DFT results

compound, case, theory, remark, result
clean TiN(100), "reaction Ru(dmbd)(CO)3 → Ru(dmbd)(CO)2* + CO* (Ru(dmbd)(CO)3 = tricarbonyl(2,3-dimethylbutadiene)ruthenium) at a full inhibitor layer of butylphosphonic acid (bound by BuPO3H2 → PC4H10O3* + ½ H2; 5.6 per nm²), less one molecule per cell,, 1.78 nm² slab cell, gas phase at 10 Pa", transition-state theory on r2SCAN+rVV10, "not checked against measurements; from a constrained structure, not a true saddle; with estimated vibrations", log10 of the reactive sticking probability at 250 °C -44.9
the gas-phase ligand exchange Ir(acac)(CO)2 + SiH2Cl2 → IrCl(CO)2 + SiH2ClOC(CH3)(CHC(CH3)(O)), acac: acetylacetonate, transition-state theory with Eckart tunneling on ωB97M-V//ωB97X-D3(BJ), not checked against measurements, log10 of the per-collision reaction probability at 100 °C in the high-pressure limit -17.3; log10 of the per-collision reaction probability at 200 °C in the high-pressure limit -14.9; log10 of the per-collision reaction probability at 300 °C in the high-pressure limit -13.3; log10 of the per-collision reaction probability at 400 °C in the high-pressure limit -12.1
clean W(110) surface, "reaction Mo(CO)6 → Mo(CO)5* + CO* at a full inhibitor layer of benzenethiol (bound by PhSH → C6H5* + S* + ½ H2; 2.0 per nm²), less one molecule per cell,, 1.48 nm² slab cell, gas phase at 10 Pa", transition-state theory on rev-vdW-DF2//r2SCAN+rVV10, not checked against measurements; an upper limit; with estimated vibrations, log10 of the reactive sticking probability at 250 °C 0.0
the gas-phase reaction Si(CH3)3(OCH3) + Si(OH)(NH2)3 → Si(CH3)3(OSi(NH2)3) + CH3OH, second reactant: a molecular model of a silanol on nitride; surface modeled: silicon nitride, transition-state theory with Eckart tunneling on ωB97M-V//ωB97X-D3(BJ), not checked against measurements, log10 of the per-collision reaction probability at 100 °C in the high-pressure limit -22.3; log10 of the per-collision reaction probability at 200 °C in the high-pressure limit -19.2; log10 of the per-collision reaction probability at 300 °C in the high-pressure limit -17.2; log10 of the per-collision reaction probability at 400 °C in the high-pressure limit -15.7